First-principles data

HSE06 on r²SCAN geometries predicts that V-doped 3C-SiC (F-43m) with 3.12% of the C sites substituted (1.5×10²¹ cm⁻³) (non-SOC calculation, ordered array of charge-neutral dopants, undoped r2SCAN cell parameters, dopant point group 3m) (remark: not checked against measurements; the valence band edge is ill-defined) has a calculated mean energy of the second-lowest minority-spin V d level in the gap (above the valence band edge) of 1.03 eV, a calculated bottom of the second-lowest minority-spin V d level in the gap (above the valence band edge) of 1.01 eV, a calculated top of the second-lowest minority-spin V d level in the gap (above the valence band edge) of 1.05 eV, a filling of the second-lowest minority-spin V d level in the gap of 100 % and a share on V of the second-lowest minority-spin V d level in the gap of 40 %.
PBEsol ΔSCF on HSE06 geometries gives an O atom (bonded to 2 Al at 1.80 to 1.83 Å and 1 Zr at 2.17 Å; 4.7 Å from the defect's centre; 0.1 Å into the amorphous ZrO2 from the interface) at an O vacancy (charge +2; 0.9 Å into the amorphous Al2O3 from the interface) in a stack of amorphous ZrO2 on amorphous Al2O3 (remark: atoms' shifts narrowly missed their lab check; one small model of the interface; includes a wider rearrangement of the stack; atoms move off their sites) a core-level O 1s binding-energy shift (relative to the mean line inside the amorphous ZrO2 without the defect) of 1.24 eV, an initial-state part of the O 1s shift (relative to the mean line inside the amorphous ZrO2 without the defect) of 0.53 eV and a final-state (screening) part of the O 1s shift (relative to the mean line inside the amorphous ZrO2 without the defect) of 0.71 eV.
PBEsol gives Si self-diffusion along the Σ5 (001) twist grain boundary in diamond-cubic Si (charge 0) (remark: not checked against measurements) a formation energy of the Si vacancy of 1.51 eV and a formation energy of the Si self-interstitial of 1.95 eV.
HSE06 ΔSCF on r²SCAN+rVV10 geometries gives an N atom (bonded to H and 2 C, and to Al of the surface) of intact adsorbed HNMe2 on pristine am-Al₂O₃ surface (adsorbed at an areal density of 0.90/nm²) (remark: one small patch, and a learned potential made the glass) a core-level N 1s binding energy (from the vacuum level of the adsorbate-free surface, calibrated to one measured line) of 406.89 eV.